Simulation summary

Task: estimate the r2SCAN result for Y5Pd2Au (P4/ncc).
Answer: largest atomic magnetic moment 0.06 μB, μ_0M_s 0.05 T, abs(P(E_F)) 6 % and FM stabilisation energy against the most favourable competing order 8 meV per magnetic atom

Q: What does r2SCAN give for MnIrB2 (Amm2)?
A: The largest atomic magnetic moment is 3.06 μB, the μ_0M_s is 1.01 T, the abs(P(E_F)) is 25 % and the FM stabilisation energy against the most favourable competing order is 91 meV per magnetic atom.

Task: estimate the r2SCAN+rVV10 result for CsLi3Ba4As3 (P-6m2) (remark: the magnetic order is undecided).
Answer: largest atomic magnetic moment 0.12 μB, μ_0M_s 0.02 T and abs(P(E_F)) 29 %

Q: What does r2SCAN+rVV10 give for Ni2AlSe4 (R-3m)?
A: The largest atomic magnetic moment is 1.26 μB and the μ_0M_s is 0.00 T.

Task: estimate the r2SCAN+rVV10 result for GdBi16CrGe14Te48 (P31m) (remark: the magnetic order is undecided).
Answer: largest atomic magnetic moment 7.04 μB, μ_0M_s 0.04 T and FM stabilisation energy against the most favourable competing order -1 meV per magnetic atom

Task: estimate the r2SCAN result for ZrFeP (Pnma).
Answer: largest atomic magnetic moment 2.31 μB, μ_0M_s 0.00 T, abs(P(E_F)) 0.00 % and FM stabilisation energy against the most favourable competing order -74 meV per magnetic atom

Task: estimate the r2SCAN result for RuNbO4 (P-421m).
Answer: largest atomic magnetic moment 0.42 μB, μ_0M_s 0.00 T and FM stabilisation energy against the most favourable competing order -4.7 meV per magnetic atom

Q: What does r2SCAN give for Ag3BiCu3O8 (R-3m)?
A: The largest atomic magnetic moment is 0.26 μB, the μ_0M_s is 0.04 T, the abs(P(E_F)) is 77 % and the FM stabilisation energy against the most favourable competing order is 9 meV per magnetic atom.